DFT results

- amorphous organosilica (SiCOH) with a quarter of its siloxane linkages replaced by Si-CH₂-Si (represented by Si₃₂C₁₆O₄₈H₃₂), reaction Si-C + HCl → Si-Cl + H-C of one molecule with one Si-C bond, at one 1.84 Å bond picked as typical, with the attacked Si bonded to 3 O and 1 C, and the leaving C to 2 H and 2 Si at angles of 105°, 106° and 132° to the bond: r²SCAN+rVV10 (remark: this method missed its lab check on reaction energies; the glass is a bond-switching model) free energy of reaction (each gas at 1 bar, 25 °C) 1.08 eV, free energy of reaction (each gas at 1 bar, 400 °C) 1.66 eV, free energy of reaction (each gas at 1 bar, 900 °C) 2.42 eV
- clean (111) facet of Cu₂O, ordered monolayer of the alcohol C10H5F17O (R-OH → RO* + H*, R = 1H,1H,2H,2H-perfluorodecyl, H* on a surface anion): r²SCAN+rVV10 on rev-vdW-DF2 geometries (remark: this kind of calculation missed its lab check; a non-stoichiometric surface may be more stable; at one density or more, protons moved, so the layer isn't quite the equation's product; at one density or more, includes a rearrangement of the surface; at one density or more, the reference surface relaxed to a lower form) packing density with the lowest energy per molecule (out of 1.61, 2.15 and 3.23) 3.23 molecules/nm²
- gas-phase reaction Hf(NMe2)3(SH) → Hf(NMe2)3 + SH: PBE0-D3(BJ) Hf-S distance to the leaving ligand in the reactant 2.485 Å, total Wiberg-Mayer bond order to the leaving ligand 0.88, relaxed force constant of the bond that breaks 163 N/m, Bader charge on the leaving ligand in the reactant -0.66 e, electronic dissociation energy to unrelaxed fragments 433 kJ/mol
- beta-Si3N4 [P63/m], P on Si's site next to interstitial O, charge 0, spin 1/2, about Cs symmetry: hybrid DFT (HSE06) net spin on all the N atoms 0.98 electrons, net spin on all the O atoms 0.00 electrons, net spin on all the P atoms 0.00 electrons, net spin on all the Si atoms 0.02 electrons
- alpha-Al₂O₃ [R3̄c], C_Al-N_O pair, charge +1, spin 1/2, about C1 symmetry, nucleus: N with 1 C at 1.33 Å and 2 Al at 2.05 to 2.13 Å, part of the defect and with the most spin: hybrid DFT (HSE06) (remark: this charge is never the stable one) isotropic ¹⁴N hyperfine coupling a 29.5 MHz, axial ¹⁴N hyperfine coupling b (A∥ = a + 2b) 32.3 MHz, quadrupole coupling eQVzz/h of ¹⁴N -4.05 MHz, field-gradient asymmetry η 0.81, net spin on the atom (in its Voronoi cell) 0.616 electrons, net s spin on the atom (in its PAW sphere) 0.018 electrons
- bare (100) face of TiN, reaction hexyne → C6H10* (in which its C bonds to the surface's N; hexyne = 3-hexyne), 1.16 nm² cell, gas at 10 Pa: transition-state theory on rev-vdW-DF2//r²SCAN+rVV10 (remark: this method missed its lab check on sticking probabilities; with estimated vibrations) log10 of the rate constant of the reaction from the adsorbed state in s⁻¹ (250 °C) 4.9
- H-terminated Si(100)-(2×1), one H per dimer atom, etch step H2O2(g) → H2O (near the surface, with no covalent bond to it) + O (on a further Si and a further Si), with the surface's Si-Si parted (the first reaction of H2O2 near the Si-Ge back bond of (*Ge)2(*GeH)SiH; Ge in place of three of the site's Si neighbours), 1.18 nm² cell: r²SCAN+rVV10 O-O distance at the transition state (a bond that the reaction breaks) 1.72 Å, lower bound on the transition state's imaginary frequency 374 cm-1
- free-standing 2H-MoS₂ monolayer with Sb at the S site: hybrid DFT (HSE06) (remark: such sites, shapes and spins missed their lab check) net spin moment (charge +1) 2 μB, distance from the Sb atom to its nearest neighbour, Mo (charge +1) 2.83 Å, Bader charge of the Sb atom (charge +1) 0.39 e, net spin moment (charge 0) 1 μB, distance from the Sb atom to its nearest neighbour, Mo (charge 0) 2.75 Å, Bader charge of the Sb atom (charge 0) 0.25 e
- a-InGaZnO₄ obtained at a quenching rate of 270 K ps⁻¹, O atom (bonded to 3 Ga and 1 Zn; 3.04 Å from the defect) at an O vacancy holding one H (charge -1; as H on metal; the missing O was bonded to 1 In and 3 Zn; nearest metals In at 1.6 Å, In at 1.8 Å, Zn at 2.0 Å, Zn at 3.6 Å and In at 3.9 Å): DFT (r2SCAN) (remark: such values missed their lab check; a learned potential made the glass; metals trap two of the electrons, and in HSE06 such forms are almost never as stable as charge +1; includes a lasting rearrangement of the glass) quadrupole coupling C_Q of ¹⁷O -3.38 MHz, field-gradient asymmetry η 0.29
- amorphous In-Ga-Zn oxide (In:Ga:Zn = 3:2:1), O atom (neighbours Ga at 1.83 Å (which has 4 O), Zn at 2.06 Å (4 O), In at 2.14 Å (5 O), Zn at 2.16 Å (5 O); 2.58 Å from the defect) at an O vacancy (charge +2; the missing O was bonded to 2 In and 1 Ga; nearest metals In at 2.2 Å, Ga at 2.3 Å, In at 2.6 Å, In at 3.0 Å and Ga at 3.4 Å): DFT (r2SCAN) (remark: such values missed their lab check; a learned potential made the glass) quadrupole coupling C_Q of ¹⁷O 2.58 MHz, field-gradient asymmetry η 0.62
- Nb [Im3̄m], point defect Y_Nb: DFT (r2SCAN) relaxation volume (216-site supercell) 9.7 Å³, distance from the defect atom to the nearest Nb atom 3.00 Å, Bader charge of the Y defect atom 1.14 e
- isolated Ru adatom on W(110) with 25% Zr in the top layer: transition-state theory on PBEsol with r²SCAN+rVV10's prefactor (remark: not checked against measurements; the added element's arrangement is assumed) rate per path of hopping in the easiest direction (25 °C) 6.5e-19 s⁻¹, rate per path of hopping in the easiest direction (100 °C) 9.4e-13 s⁻¹, rate per path of hopping in the easiest direction (250 °C) 9.8e-06 s⁻¹, rate per path of hopping in the easiest direction (400 °C) 0.076 s⁻¹